Calculated properties

## rhombohedral ScAlCO (R-3m)
HSE06 results
net moment: 0.00 μB per atom

## rhombohedral Mn3Co4Si (R-3m)
r2SCAN results
net moment: 1.62 μB per atom

## orthorhombic Ti2ZnO (Cmcm)
r2SCAN results
remark: the magnetic order is undecided
net moment: 0.00 μB per atom

## cubic ScMg3 (Pm-3m)
r2SCAN results
net moment: 0.00 μB per atom

## orthorhombic In5SnSb3Te (C2221)
r2SCAN+rVV10 results
net moment: 0.00 μB per atom

## LiGaO2 (Pna21)
r2SCAN results
net moment: 0.00 μB per atom

## monoclinic Ge2SiO6 (C2/c)
r2SCAN results
net moment: 0.00 μB per atom

## cubic MgCd24Be7Se32 (P-43m)
r2SCAN+rVV10 results
net moment: 0.00 μB per atom